Calculated properties

GGA-PBEsol gives MgCd$_2$Zn$_3$Se$_6$ [Cm, No. 8] a B$_0$ of 56 GPa. PET-OMat-S (machine-learned potential) gives YAuBi$_2$ [P4/nmm, No. 129] a B$_0$ of 61 GPa. rVV10 gives InSbSe [Pm, No. 6] a B$_0$ of 22 GPa. HSEsol predicts that VNi$_3$ [P6$_3$/mmc, No. 194] has a B$_0$ of 260 GPa.